r²SCAN predicts that ordered In0.2Ga0.8Sb in I-4m2 (remark: doubtful: the gap is so narrow that the bands may be inverted) has an electron effective mass m* of 0.02 mₑ.
GGA-PBEsol predicts that SiPtO4 in I41md has an electron effective mass m* of 0.53 mₑ.
r²SCAN gives Lu2TiO5 in C2/c (remark: doubtful) an electron effective mass m* of 3.42 mₑ.
GGA-PBEsol predicts that ordered Zn0.25Cd0.5Hg0.25S0.75Se0.25 in Pm has an electron effective mass m* of 0.06 mₑ.
r²SCAN+D3(BJ) predicts that CdIn4P4Se in R3m has an electron effective mass m* of 0.08 mₑ.
SOGGA gives Hg3Mg3ZnSe7 in R3 an electron effective mass m* of 0.08 mₑ.
r²SCAN+D3(BJ) predicts that ScHAt2 in P63/mmc has an electron effective mass m* of 0.90 mₑ.
r²SCAN predicts that BaLuO6Br in P312 has an electron effective mass m* of 0.66 mₑ.
mTASK predicts that RaMgBiH in P3m1 has an electron effective mass m* of 0.23 mₑ.
mTASK predicts that SrSnHgO2I2 in Cm (remark: doubtful) has an electron effective mass m* of 0.91 mₑ.
rMGGAC predicts that SnMg3SeTe3 in Pmm2 has an electron effective mass m* of 0.50 mₑ.
GGA-PBEsol predicts that BeCdGe2P4 in I-4 (remark: doubtful) has an electron effective mass m* of 0.25 mₑ.
r²SCAN predicts that ordered Sr2SeBr0.5Cl1.5 in Cm (remark: doubtful) has an electron effective mass m* of 0.58 mₑ.
r²SCAN+rVV10 gives Tl2In3Cl2Br3 in Cm an electron effective mass m* of 0.29 mₑ.
LDA predicts that TlBr2I in C2/m has an electron effective mass m* of 0.40 mₑ.
r²SCAN+D4 gives ordered Cd0.25Zn0.75O in P-4m2 an electron effective mass m* of 0.13 mₑ.
TASK predicts that K2CdSnCl6 in R-3 has an electron effective mass m* of 0.46 mₑ.
r²SCAN+D3(BJ)-ATM+SOC gives RaAlInBr6 in R3 an electron effective mass m* of 1.10 mₑ.
AM05 predicts that AuAlTe2 in I-42d (remark: doubtful: the gap is so narrow that the bands may be inverted) has an electron effective mass m* of 0.04 mₑ.
optPBE-vdW gives Li3Nb2VCo3Al3 in Imm2 (remark: doubtful) an electron effective mass m* of 0.38 mₑ.
HSE06 predicts that Au4ZrS4 in I-42m has an electron effective mass m* of 0.19 mₑ.
GGA-PBEsol gives Rb2CaSnO4 in P2/m an electron effective mass m* of 0.31 mₑ.
GGA-PBEsol predicts that Lu2NSeF in C2/m has an electron effective mass m* of 0.36 mₑ.
HSE06 predicts that Ca3SiF2 in Cmcm (remark: doubtful) has an electron effective mass m* of 0.48 mₑ.